First-principles data

| Compound | Space group | Theory | Remark | Result |
|---|---|---|---|---|
| Ag2SiO3 | P212121 | r²SCAN+rVV10 | - | DFT (r2SCAN+rVV10) work of adhesion to the gold (111) surface 1.21 J/m2; r2SCAN+rVV10 interfacial energy with Au(111) 0.89 J/m2; ratio of work of adhesion to work of cohesion for the interface with Au(111) (DFT, r2SCAN+rVV10) 0.51 |
| GeS3Sr | P21/c | HSE06 with spin-orbit coupling where it matters, over all directions | - | conduction-band effective mass 0.81 m₀ |
| N2YZr | R-3m | DFT (r2SCAN) | - | heat of formation -1.97 eV atom⁻¹ |
| InSb(110) deposited on SrN2O6(110) | - | r²SCAN+rVV10 with HSE06 band edges | - | valence-band edge of the film above that of the substrate 4.78 eV; conduction-band edge of the film above that of the substrate -0.912 eV |
| film of cubic SrZrO3(110) on TiNiSn(110) | - | r²SCAN+rVV10 | - | W_sep 2.45 J/m2; shortest distance across the interface 1.83 Å; interface dipole potential step ΔV -1.26 eV |
| Fm-3m Ag(111) on R-3c ScBO3(10-14) | - | r²SCAN+rVV10 with HSE06 band edges | this method failed a lab check: a barrier's change between two metals on one substrate | φ_Bn 2.00 eV; φ_Bp 4.32 eV |
| Fm-3m BaS(100) on Cc Ga2Se3(010) | - | r²SCAN+rVV10 with HSE06 band edges | - | valence-band edge of the film above that of the substrate -0.948 eV; conduction-band edge of the film above that of the substrate 0.0614 eV |
| BeCdP4Sn2 | I-4 | an estimate of the branch point (r²SCAN) | - | E_BP − E_VBM 0.21 eV |